Calculated properties

ThAgPO (P4/nmm), electrons
functional: r²SCAN with spin–orbit coupling
remark: The undoped crystal's own electrons and holes change the coefficient by 10 μV/K or more up to 10¹⁸ per cm³ at 300 K, up to 10¹⁹ at 600 K and up to 10¹⁹ at 900 K, and the second set's often at heavier doping and lower temperature too. Those values hang on the gap, and on giving electrons and holes the same relaxation time. r2SCAN usually makes a gap too narrow. HSE06 gives these bands a gap of 0.30 eV
maximum PF/τ at room temperature: 2.4 ×10¹⁰ W/(m K² s)
maximum PF/τ at 600 K: 5.9 ×10¹⁰ W/(m K² s)
maximum PF/τ at 900 K: 10 ×10¹⁰ W/(m K² s)

Ca$_{2}$Bi$_{2}$O$_{2}$Se$_{3}$ (C2/m, no. 12), negative charge carriers (e⁻)
functional: r²SCAN with spin–orbit coupling
remark: The undoped crystal's own electrons and holes change the coefficient by 10 μV/K or more up to 10¹⁹ per cm³ at 900 K, and the second set's often at heavier doping and lower temperature too. Those values hang on the gap, and on giving electrons and holes the same relaxation time. r2SCAN usually makes a gap too narrow. HSE06 gives these bands a gap of 0.97 eV
maximum PF/τ at room temperature: 22 ×10¹⁰ W/(m K² s)
maximum PF/τ at 600 K: 50 ×10¹⁰ W/(m K² s)
maximum PF/τ at 900 K: 65 ×10¹⁰ W/(m K² s)

MgCdS2 (P3m1), electrons
functional: HSE06 with spin–orbit coupling
maximum PF/τ at room temperature: 1.9 ×10¹⁰ W/(m K² s)
maximum PF/τ at 600 K: 5.3 ×10¹⁰ W/(m K² s)
maximum PF/τ at 900 K: 9.5 ×10¹⁰ W/(m K² s)

Ba$_{2}$NdBiO$_{6}$ (C2/m, no. 12), holes in the valence band
functional: r²SCAN with spin–orbit coupling
maximum PF/τ at room temperature: 24 ×10¹⁰ W/(m K² s)
maximum PF/τ at 600 K: 32 ×10¹⁰ W/(m K² s)
maximum PF/τ at 900 K: 39 ×10¹⁰ W/(m K² s)

LaMgGa (P$\bar{6}$2m, no. 189), negative charge carriers (e⁻)
functional: HSE06 with spin–orbit coupling
maximum PF/τ at room temperature: 6.7 ×10¹⁰ W/(m K² s)
maximum PF/τ at 600 K: 17 ×10¹⁰ W/(m K² s)
maximum PF/τ at 900 K: 21 ×10¹⁰ W/(m K² s)

ZrTiO$_{4}$ (I4$_{1}$/a, no. 88), holes in the valence band
functional: HSE06 with spin–orbit coupling
maximum PF/τ at room temperature: 16 ×10¹⁰ W/(m K² s)
maximum PF/τ at 600 K: 38 ×10¹⁰ W/(m K² s)
maximum PF/τ at 900 K: 45 ×10¹⁰ W/(m K² s)

RbBiF$_{6}$ (R$\bar{3}$, no. 148), negative charge carriers (e⁻)
functional: HSE06 with spin–orbit coupling
maximum PF/τ at room temperature: 4.1 ×10¹⁰ W/(m K² s)
maximum PF/τ at 600 K: 10 ×10¹⁰ W/(m K² s)
maximum PF/τ at 900 K: 14 ×10¹⁰ W/(m K² s)

LiBr·H$_{2}$O (Cmcm, no. 63), holes in the valence band
functional: HSE06 with spin–orbit coupling
maximum PF/τ at room temperature: 28 ×10¹⁰ W/(m K² s)
maximum PF/τ at 600 K: 55 ×10¹⁰ W/(m K² s)
maximum PF/τ at 900 K: 66 ×10¹⁰ W/(m K² s)

Sr$_{6}$ZrO$_{8}$ (Fm$\bar{3}$m, no. 225), negative charge carriers (e⁻)
functional: HSE06 with spin–orbit coupling
maximum PF/τ at room temperature: 11 ×10¹⁰ W/(m K² s)
maximum PF/τ at 600 K: 36 ×10¹⁰ W/(m K² s)
maximum PF/τ at 900 K: 65 ×10¹⁰ W/(m K² s)

CuScTe$_{2}$ (R3m, no. 160), holes in the valence band
functional: HSE06 with spin–orbit coupling
maximum PF/τ at room temperature: 4.3 ×10¹⁰ W/(m K² s)
maximum PF/τ at 600 K: 12 ×10¹⁰ W/(m K² s)
maximum PF/τ at 900 K: 20 ×10¹⁰ W/(m K² s)

CNAS (Ca$_{3}$Al$_{3}$NbSi$_{2}$O$_{14}$), holes in the valence band
functional: r²SCAN with spin–orbit coupling
remark: The holes are so heavy that they may hop rather than move in bands, which the calculation assumes
maximum PF/τ at room temperature: 14 ×10¹⁰ W/(m K² s)
maximum PF/τ at 600 K: 17 ×10¹⁰ W/(m K² s)
maximum PF/τ at 900 K: 17 ×10¹⁰ W/(m K² s)

LaHBr$_{2}$ (P6$_{3}$/mmc, no. 194), negative charge carriers (e⁻)
functional: r²SCAN with spin–orbit coupling
remark: The electrons are so heavy that they may hop rather than move in bands, which the calculation assumes
maximum PF/τ at room temperature: 6.7 ×10¹⁰ W/(m K² s)
maximum PF/τ at 600 K: 6.1 ×10¹⁰ W/(m K² s)
maximum PF/τ at 900 K: 5.6 ×10¹⁰ W/(m K² s)